CoF8Ge in P21/c | r2SCAN+U | ΔV/V_0 on Li insertion: 3.1 % | average Li insertion potential vs. Li metal: 6.11 V | average binding energy of interstitial Li: 6.11 eV/atom | energy above competing phases after full Li insertion: 97 meV per atom | average Li insertion potential: 6.11 V
MnSnO4 in Cmmm | r2SCAN+U | ΔV/V_0 on Li insertion: 19.0 % | average Li insertion potential vs. Li metal: 2.71 V | average binding energy of interstitial Li: 2.71 eV/atom | number of Li atoms inserted per formula unit: 1 | energy above competing phases after full Li insertion: 112 meV per atom
Cu2Mn3O8 in C2/m | r2SCAN+U | ΔV/V_0 on Li insertion: 5.0 % | average Li insertion potential vs. Li metal: 2.94 V | average binding energy of interstitial Li: 2.94 eV/atom | number of Li atoms inserted per formula unit: 1 | energy above competing phases after full Li insertion: 48 meV per atom